According to r²SCAN+rVV10, Rh₂Sc₇Te₂ [Imm2] has a theoretical density of 5.37 g/cm3, an E_compound − E_competing phases of 11 meV per atom, an atomization energy per atom of 5.10 eV per atom and a total density of states (TDOS) at EF of 0.73 per eV per atom.

According to hybrid DFT (HSE06), rhombohedral potassium niobate has a calculated electronic band gap of 3.7 eV.

According to DFT (r2SCAN), ZrY₃O₆ [R3̄] has a volume per atom of 14 Å3/atom.

At the G0W0@r²SCAN (with r²SCAN's spin-orbit coupling added) level, AgZn2GaS4 [I-42m] shows a minimum vertical band gap from one-shot GW with spin-orbit coupling of 2.92 eV and a calculated direct QP gap minus fundamental QP gap (G_0W_0, SOC included) of 0.00 eV.

According to DFT (r2SCAN), MgZr2O5 [Cmcm] has a G of 63 GPa and a Young's modulus (Y) of 166 GPa.

At the DFT (r2SCAN) level, AlW₃V₄ [Pmmm] shows a theoretical density of 11.29 g/cm3, an E_compound − E_competing phases of 51 meV per atom, an atomization energy per atom of 5.91 eV per atom and a total density of states (TDOS) at EF of 0.62 per eV per atom.

According to hybrid DFT (HSE06), SmNaRb₂F₆ [Fm3̄m] (remark: 4f levels left out) has a calculated electronic band gap of 8.6 eV.

According to DFT (r2SCAN), the (201) surface plane of Zr₂Hf₃Si₄ [P4₁2₁2] has a work function φ of 4.1 eV.

According to DFT (PBEsol), rhombohedral samarium oxyfluoride has a f-electron excitation energy to the unoccupied bands in the Hubbard-I approximation of 7.2 eV.

According to hybrid DFT (HSE06), CuBS2 [I-42d] has a volume per atom of 14 Å3/atom.

At the DFT (r2SCAN) level, Y4P3Se [I4/mmm] shows a G of 64 GPa and a Young's modulus (Y) of 155 GPa.

According to DFT (r2SCAN), OsMn₄V₅ [P4/mmm] has a bulk modulus K of 111 GPa.

At the DFT (r2SCAN) level, PdAg₂F₄ [I4/mmm] shows a bulk modulus K of 48 GPa.

At the hybrid DFT (HSE06) level, In₂ZnAg₂S₅ [Cm] shows a calculated Eg^dir of 1.24 eV.

At the DFT (r2SCAN) level, Ta₆S [P1̄] shows a theoretical density of 15.17 g/cm3, an E_compound − E_competing phases of -1 meV per atom, an atomization energy per atom of 7.56 eV per atom and a total density of states (TDOS) at EF of 0.50 per eV per atom. Experiment gives Ta6S (C2/c) a density of 15.21 g/cm³ (directly measured density).

At the r²SCANh level, Ag₆GeO₈S [I4₁/amd] shows a total magnetic moment per atom of 0.0 μB per atom.